Simulation summary

copper [Fm-3m], Ag_Cu + C_i defect complex, supercell of 108 sites, pair distance 3.06 Å, 3 shared host neighbours, C with 6 neighbouring Cu | RPBE on rescaled r2SCAN geometries (remark: not checked against measurements) | binding energy (positive if they attract): 0.070 eV